Calculated properties

Q: What does rev-vdW-DF2 give for the reaction Hf(N(CH3)2)3(NH3)* → Hf(HN(CH3)2)(N(CH3)2)2(NH2)* on Hf/N-terminated HfN(100) (remark: this method missed its lab check)?
A: The forward activation barrier from the adsorbed reactant is 0.87 eV.

Task: estimate the rev-vdW-DF2 result for the reaction Rh(CH2CHCHCH2)(Cp)* → Rh(Cp)* + CH2CHCHCH2* on Rh(211) precovered with 11.2 H per nm² (surface cell area 1.78 nm²) (remark: this method missed its lab check on clean surfaces' barriers).
Answer: forward activation barrier from the adsorbed reactant 0.10 eV and transition-state energy relative to the gas-phase reactant -2.74 eV